Formula; Space group; System; Functional; Result
indium aluminum sulfide (InAlS₃); R3c; +1.5% shear strain between [11-20] and [0001]; DFT-PBE; "average distance from each atom to its closest neighbor 2.442 angstrom; min. S–1NN distance 2.406 angstrom; distance from sulfur to the furthest atom in its first coordination sphere 2.732 angstrom"
HfGeO₄ (hafnium germanate); Pmmm; at 5 GPa; HSE06@PBE; theoretical smallest valence-to-conduction band gap at the same k-point 3.205 eV